Computed values

| compound | symmetry | theory | result |
|---|---|---|---|
| orthorhombic Zr-Ir-Au compound Zr2IrAu | Amm2, No. 38 | r2SCAN | interband ε2 at 0.5 eV 87; interband ε2 at 0.75 eV 56; interband ε2 at 1 eV 45; interband ε2 at 1.25 eV 30; interband ε2 at 1.5 eV 24; interband ε2 at 2 eV 17 |
| C10H11Cl2N3Pd | P-1 | r2SCAN+rVV10 | hole effective mass mh* at 19° from [001] 4.2 m₀; hole effective mass at 21° from the normal to the bc plane 5.3 m₀ |
| tetragonal calcium magnesium selenide CaMgSe2 | P4/mmm, No. 123 | r2SCAN | splitting of the top two valence bands 0.00 eV |
| tetragonal Cr-Ru-Ir compound CrRuIr2 | P4/mmm, No. 123 | r2SCAN | unsigned on-site spin magnetic moment (Cr, w/ SOC) 2.35 μ_B; unsigned on-site spin magnetic moment (Ru, w/ SOC) 0.81 μ_B; unsigned on-site spin magnetic moment (Ir, w/ SOC) 0.34 μ_B; spin contribution to the total magnetic moment with SOC 0.89 μB per formula unit |
| Sc4AsP2 | Cmcm | r2SCAN | modulus of rigidity (G) 51.7 GPa; modulus of elasticity in tension 130 GPa; Poisson coefficient 0.26; crystallographic density Dx 3.73 g/cc; bulk modulus under hydrostatic loading 91.3 GPa; Ranganathan–Ostoja-Starzewski anisotropy index 0.21 |
| HfGeCl6 | P-31c | r2SCAN+rVV10 | nearest-neighbour bond length d(Hf–Cl) 2.46 Å; nearest-neighbour bond length d(Ge–Cl) 2.64 Å |
| Zr(O2)(SO4) | Pnma | r2SCAN | electron effective mass 1.60 m₀ |
| tetragonal Y-Au-Sn compound Y2Au2Sn | P42/mnm, No. 136 | r2SCAN | N(EF) 0.33 per eV per atom |